First-principles data

second saddle point along the reaction path for In–As bond rupture by H$_2$SO$_4$ in water-solvated In(OH)$_2$(H$_2$O)-AsH$_2$ (cluster model for InAs), 3 further explicit waters, etchant at 1 mol/L, its parts already together, a path on which the metal first binds the new group; at this point: 2 H transfers by B3LYP-D4/C-PCM -> In-As bond distance (bond to the leaving group) 2.581 angstrom, imaginary frequency magnitude 1014 cm⁻¹
gaseous In(AsH3), name: (arsine)indium by ωB97X-D3(BJ) -> In–As distance 2.911 angstrom
third transition state in the aqueous cleavage of the In-As bond of In(OH)2(H2O)-AsH2 (a cluster model of InAs) by water (helped by NH3), 3 further explicit waters, etchant at 1 mol/L, a path on which the metal first binds the new group; at this point: In-N breaks by B3LYP-D4/C-PCM -> In-As bond distance (bond to the leaving group) 2.792 angstrom, imaginary frequency magnitude 121 cm⁻¹